Calculated properties

Task: estimate the r2SCAN result for Ir2MgBa3O9 [P-3m1] (at 600 K).
Answer: median free path (heat carriers) 22 nm, median speed (heat carriers) 2.9 km/s and median lifetime (heat carriers) 6.6 ps

Q: What does r2SCAN and r2SCAN+rVV10 give for ordered BaSe0.75S0.25 [R-3m]?
A: The static dielectric constant is 12.1.

Task: estimate the r2SCAN result for AgMg2F5 [Cmcm].
Answer: electron Frohlich coupling 3.59, electron polaron binding 191 meV, electron polaron mass 1.3 m_e, hole Frohlich coupling 12.4 and mean longitudinal polar phonon 51 meV

Task: estimate the r2SCAN+rVV10 result for potassium triselenide [Cmc2_1].
Answer: rms displacement along one axis at 0 K (K) 0.066 Å and rms displacement along one axis at 0 K (Se) 0.051 Å